| Formula | Symmetry | Case | Functional | Remark | Result |
|---|---|---|---|---|---|
| monoclinic HfO2 | P21/c | F on O's site next to a vacancy of Hf | DFT-HSE06 | the host may rearrange around F_O–v_Hf(+2); a lower state of F_O–v_Hf(+2) may be missing | spin magnetic moment in the +2 charge state 3 Bohr magnetons |
| Hf4CuP | P4/mcc | (001) surface, ending in half a plane of CuP over 4 Hf | DFT-r2SCAN | - | surface formation energy 1.9 J/m^2 |
| (0 1 0) BaYAuTeSe2 surface | Cmcm, #63 | outermost layer Ba, subsurface 2 Se | r²SCAN+rVV10 | - | outward shift δz of outer Ba atoms with respect to mid-slab -0.42 Å |
| rock-salt BaO | Fm-3m | neutral O vacancy, O-rich | DFT-r2SCAN | - | defect formation enthalpy ΔH_f 5.8 eV |
| LaInGeS4 | P21, #4 | Al atom occupying a Ge lattice site (AlGe) | r²SCAN+rVV10 with HSE06 band edges | - | (0/-) acceptor level above the valence band 0.61 eV; (0/-) acceptor level below the conduction band 1.56 eV |
| Ba2LaB18 | P4/mmm | (113) surface, ending in 9 B over Ba2La | DFT-r2SCAN | - | workfunction 3.8 eV |
| Cu2O | Pn-3m | interstitial H next to interstitial H | DFT-r2SCAN | - | (+/0) donor level above the valence band -0.06 eV |
| HgP2 | P43212, #96 | O atom occupying a P lattice site (OP), Wyck. 8b, frac. coords. 0.02 0.02 0.63 | DFT-HSE06 | further charges may be stable | (+/-) transition level above the valence band 1.06 eV; (+/-) transition level below the conduction band 0.76 eV |
| zinc-blende ZnS | F-43m, #216 | migration of the Al interstitial, +1 charge state | DFT-r2SCAN | - | migration energy (E_m) for three-dimensional transport 0.95 eV |
| α-quartz GeO2 | P3121, #152 | Hf-vacancy pair (HfGe–VGe) | PBE0 | Hf_Ge–v_Ge(-2) can rearrange into a lower defect; Hf_Ge–v_Ge(-4) may not be converged | (2-/4-) transition level above the valence band 5.03 eV |
| wurtz-stannite Ag2ZnSiS4 | - | Ag vacancy (VAg), defect formation energy minimized over growth conditions | r²SCAN with HSE06 band edges | further charges may be stable | defect formation energy at the valence band maximum (q = +1) 0.93 eV; defect formation energy at the valence band maximum (q = -1) 1.13 eV |
| (0 0 1) C24H28Nd2O26 surface | P-1, #2 | outermost layer O, subsurface H and HO, from the bulk band edges | r²SCAN+rVV10 | 4f levels left out | IP 5.5 eV |
| fluorite-type CaF2 | Fm-3m, #225 | vacancy-assisted diffusion of substitutional Ti on Ca sites, neutral | DFT-r2SCAN | - | migration energy (E_m) for three-dimensional transport 1.59 eV |
| PtS0.743Se1.257 | P-3m1, #164 | randomly substituted solid solution | r²SCAN+rVV10 | - | heat of mixing 7.0 meV atom⁻¹; enthalpic interaction parameter 0.045 eV per shared site; density ρ 8.62 g/cc; (V − V_Vegard)/V_Vegard 1.0 % |
| rock-salt CaO | Fm-3m | neutral O vacancy, O-rich | DFT-r2SCAN | - | formation energy before relaxation 7.41 eV; change in net magnetic moment 0.0 Bohr magnetons |
| (0 1 1) Zn2Ni11O13 surface | Immm, #71 | outermost layer a half layer of Zn, subsurface O, Ni, O, Ni, O, Ni, O and Ni, from the bulk band edges | r²SCAN+U | - | E_vac − E_CBM 2.2 eV |
| HfZrO4 | Pc | F on O's site next to Ti on Hf's site, an ordered alloy | DFT-HSE06 | - | binding energy ((F_O-Ti_Hf)²⁺ from F_O⁺ + Ti_Hf⁺, positive if bound) 0.17 eV; binding energy ((F_O-Ti_Hf)⁺ from F_O⁺ + Ti_Hf⁰, positive if bound) 0.16 eV; binding energy ((F_O-Ti_Hf)⁰ from F_O⁺ + Ti_Hf⁻, positive if bound) 0.50 eV; binding energy ((F_O-Ti_Hf)⁻ from F_O⁺ + Ti_Hf²⁻, positive if bound) 0.77 eV |
| CaBi6V4O20 | P-1, #2 | Co atom occupying a vanadium lattice site (Co_V), 2i site at (0.34, 0.38, 0.25) | r²SCAN with HSE06 band edges | - | zero-phonon energy for hole capture at a centre of charge -2 2.16 eV; reorganisation energy λ for hole capture by a centre of charge -2 0.76 eV; average vibrational quantum for hole capture by a center of charge -2 63 meV; lower-bound Huang-Rhys factor for capture of a hole by the defect with charge -2 12.1; classical barrier height E_b for nonradiative h⁺ capture at q = -2 0.65 eV; luminescence peak if a centre of charge -2 captures a hole radiatively 1.40 eV |
| PrErH2Cl4 | P-6m2, #187 | H vacancy (VH), Wyckoff position 1f (2/3, 1/3, 0.5) | DFT-HSE06 | further charges may be stable; 4f levels left out | (+/0) donor level above the valence band 3.51 eV; (+/0) donor level below the conduction band 1.48 eV; (0/-) acceptor level above the valence band 4.94 eV; (0/-) acceptor level below the conduction band 0.06 eV |
| Cs2Ac2ZrSe6 | C2/m, #12 | Se vacancy (VSe), Wyckoff position 8j (0.21, 0.15, 0.69), chemical potential limit giving the lowest defect formation energy | r²SCAN+rVV10 with HSE06 band edges | further charges may be stable | ΔH_f (E_F = E_VBM + E_g/2) 1.27 eV |
| (1 0 1) Sr3Al2Sn2 surface | Immm, #71 | outermost layer a half layer of Sr, subsurface Sn | DFT-r2SCAN | - | workfunction 3.3 eV |
| wurtzite GaN | P63mc | P on N's site next to interstitial N | DFT-HSE06 | P_N–N_i(+5) has rearranged away from the named sites; P_N–N_i(+5) may not be converged; the host may rearrange around P_N–N_i(+5) | binding energy (Fermi level at the valence band maximum, positive if bound) 3.31 eV |
| (10-11) CoNi3 surface | R-3m, #166 | outermost layer a half layer of Ni, subsurface Ni and Co | DFT-r2SCAN | - | workfunction 4.7 eV |
| FeMo2S4 | C2/c | (20-1) surface, ending in half a plane of S over half a plane of S, Fe, Fe, Mo, Mo, 2 S, half a plane of S, 2 S, 2 S, Mo, Mo, Fe, Fe, Mo, Mo, 2 S, 2 S and 2 S, from the bulk band edges | DFT-HSE06 | - | E_vac − E_CBM 3.9 eV |
| (0 0 1) Sr2GeO4 surface | Fddd, #70 | outermost layer 2 O, subsurface Sr2Ge, from the bulk band edges | DFT-r2SCAN | - | E_vac − E_CBM 2.3 eV |
| BaSi6ON8 | Imm2 | Ba vacancy, in the growth that favours it most | r²SCAN with HSE06 band edges | - | defect formation energy at the valence band maximum (q = -1) 6.28 eV; defect formation energy at the valence band maximum (q = -2) 7.97 eV |
| CaSnTeO6 | P-31c | - | DFT-r2SCAN | - | atomic volume 13 Å³ per atom |
| Li4Ga3Si3O12Br | P-43n | (110) surface, ending in Li2Br over O and, on the other side, ending in O over GaSiO | DFT-r2SCAN | - | mean E_surf 1.20 J/m^2; directionally averaged mean tensile surface stress f -0.6 N/m |
| Sc3In3ZrSe8 | R-3m, #166 | Zr vacancy (VZr) | r²SCAN+rVV10 with HSE06 band edges | further charges may be stable | (3-/4-) transition level above the valence band 0.06 eV; (3-/4-) transition level below the conduction band 0.24 eV |
| Zr3Al3C5 | P63/mmc, #194 | neutral C vacancy (VC), Wyckoff position 4f (1/3, 2/3, 0.05), C-rich conditions | DFT-r2SCAN | - | defect formation enthalpy ΔH_f 2.1 eV |
| BiScTe3 | R3m, #160 | interstitial Te (Te_i) | r²SCAN+rVV10 with HSE06 band edges | further charges may be stable | number of unpaired electrons per defect of charge +2 0.00; number of unpaired electrons per defect of charge +1 1; number of unpaired electrons per defect of charge 0 0.00; number of unpaired electrons per defect of charge -2 0.00 |
| LiCl·H2O | Cmcm, #63 | interstitial Cl (Cl_i), defect formation energy minimized over growth conditions | r²SCAN with HSE06 band edges | - | ΔH_f (E_F = E_VBM + E_g/2) 2.47 eV |